Simulation summary

DFT-PBEsol run on NaAgF2 (sodium silver fluoride) [P2_1/m], uniaxial strain ∥ [100]: +2% (remark: doubtful) finished: static ε_r = 11
HISS run on Nb3Mo3SnGe [R3] finished: theoretical E_gap = 0.0 eV
SevenNet-l3i5 (machine-learned potential) run on Pd5In7 intermetallic [I4mm] finished: single-crystal elastic constant C44 = 18.23 GPa, ν_VRH = 0.401, longitudinal wave velocity of the polycrystalline aggregate = 3.587 km/s, transverse acoustic velocity v_T in polycrystalline form = 1.459 km/s, Debye temperature (elastic) = 177.3 K
TASK run on Cs4Pt2S2TeSe [Cm] finished: theoretical E_gap = 1.6 eV